First-principles data

β-Si3N4(0001) with 6.0 NH2 and 6.0 NH per nm², reaction N-H* + Ge(OEt)4 → N-Ge(OEt)3* + EtOH (first ligand exchange), 1.50 nm² cell by r²SCAN+rVV10 -> TS bond length of the new H-O bond 1.27 Å, TS bond length of the new Ge-N bond 1.91 Å, saddle-point distance R(N···H) of the bond broken in the reaction 1.24 Å, saddle-point distance R(Ge···O) of the bond broken in the reaction 2.19 Å, lower bound on the magnitude of the unstable-mode frequency at the transition state 931 cm⁻¹